Compound; Space group; Theory; Result
half-Heusler CoTiSb; No. 216; the RPA on a second structure type (on r2SCAN's orbitals); "relative energy of the ZrBeSi-type form by the RPA 360 meV per atom; absolute RPA energy difference from the ZrBeSi-type form 360 meV per atom"
half-Heusler NiScSb; No. 216; the RPA on a second structure type (on r2SCAN's orbitals); relative energy of the ZrBeSi-type form by the RPA 252 meV per atom
CoScTe; F-43m; the RPA on a second structure type (on r2SCAN's orbitals); relative energy of the ZrBeSi-type form by the RPA 277 meV per atom
alpha-MgLiP; -; the RPA on a second structure type (on r2SCAN's orbitals); "relative energy of the ZrBeSi-type form by the RPA 186 meV per atom; absolute RPA energy difference from the ZrBeSi-type form 186 meV per atom"
half-Heusler PbAuSc; -; the RPA on a second structure type (on r2SCAN's orbitals); "relative energy of the ZrBeSi-type form by the RPA 107 meV per atom; absolute RPA energy difference from the ZrBeSi-type form 107 meV per atom"
half-Heusler PdScSb; No. 216; the RPA on a second structure type (on r2SCAN's orbitals); "relative energy of the ZrBeSi-type form by the RPA 232 meV per atom; absolute RPA energy difference from the ZrBeSi-type form 232 meV per atom"
half-Heusler NiMnSb; No. 216; the RPA on a second structure type (on r2SCAN's orbitals); "relative energy of the ZrBeSi-type form by the RPA 163 meV per atom; absolute RPA energy difference from the ZrBeSi-type form 163 meV per atom"
half-Heusler BiNiY; No. 216; the RPA on a second structure type (on r2SCAN's orbitals); relative energy of the ZrBeSi-type form by the RPA 187 meV per atom
NiLaSb; No. 216; the RPA on a second structure type (on r2SCAN's orbitals); relative energy of the ZrBeSi-type form by the RPA -21 meV per atom
RhNbSb; No. 216; the RPA on a second structure type (on r2SCAN's orbitals); "relative energy of the ZrBeSi-type form by the RPA 12 meV per atom; absolute RPA energy difference from the ZrBeSi-type form 12 meV per atom"